First-principles data

Au2AgSb2Sn (P-4m2, No. 115) | PET-OMat-S (machine-learned potential) | lowest q = 0 optical phonon frequency ν_opt (minus sign if imaginary) 28.03 1/cm
Ga3AlPBi3 (Amm2, No. 38) | rSCAN | calculated band gap 0.00 eV
L12 PtNi3, -2% equibiaxial strain in (110) | AM05 | net magnetization 0.54 μB per atom; vs lab value: unstrained PtNi3 (Cu3Au type, Pm-3m): saturation moment per atom = 0.415 μB (0 K, ordered state)
MgCrTeO6 (P312, No. 149) | PBEsol+SOC (remark: doubtful) | net magnetization 0.00 μB per atom
Hf2RhCu3 (P4mm, No. 99) | r2SCAN meta-GGA | lowest q = 0 optical phonon frequency ν_opt (minus sign if imaginary) 75.29 1/cm
LuWO4 (P2/c, No. 13) | DFT (PBEsol) | average volume per atom 11.7 Å3/atom
KNa2POS3 (Cm, No. 8), +4.5% equibiaxial strain in (001) | DFT (PBEsol) | E_strained − E_unstrained 5.736 meV per atom | average in-plane stress (σ_xx + σ_yy)/2 (tensile > 0) 0.564 GPa
ZrNiCuAl (F-43m, No. 216) | MACE-MPA-0 (machine-learned potential) | G_Hill 49.70 GPa | polycrystalline Young's modulus (Hill) 133.7 GPa | elastic stiffness coefficient c11 189.8 GPa | elastic stiffness coefficient c12 120.6 GPa | elastic stiffness coefficient c44 63.38 GPa | Poisson's ratio from the Hill-averaged bulk and shear moduli 0.345
BeMg4Se3Te2 (Imm2, No. 44) | DFT (PBEsol) | Θ_D (elastic) 230.8 K
BaSrCa2O4 (P4/mmm, No. 123) | r2SCAN+D3(BJ)-ATM (remark: doubtful: the cell and its end members may not have kept one structure) | ΔE_mix vs. Pm-3m BaSr3O4 and Pm-3m BaCa3O4 17.08 meV per atom
Ga3BP4 (R3m, No. 160) | BEEF-vdW | elastic stiffness coefficient c13 39.37 GPa | elastic stiffness coefficient c33 206.7 GPa | elastic stiffness coefficient c44 54.66 GPa | Poisson's ratio from the Hill-averaged bulk and shear moduli 0.227 | Vickers hardness (empirical model) 8.743 GPa | longitudinal acoustic velocity (polycrystalline average) 6.550 km s⁻¹
H8PNF2 (F-43m, No. 216) | TASK | calculated band gap 7.60 eV
stannite Cu2ZnGeTe4 | DFT (PBEsol) | lowest q = 0 optical phonon frequency ν_opt (minus sign if imaginary) 51.36 1/cm
K2Li2ThS4 (C2/m) | r2SCAN+D4+SOC | average volume per atom 24.0 Å3/atom
MgCd3SeTe3 (Pmm2), +1% uniaxial strain along [010] | r2SCAN meta-GGA | calculated band gap 1.39 eV
K3CdH5 (I4/mcm, No. 140) | HSE06 hybrid DFT | calculated direct gap E_g,dir 4.635 eV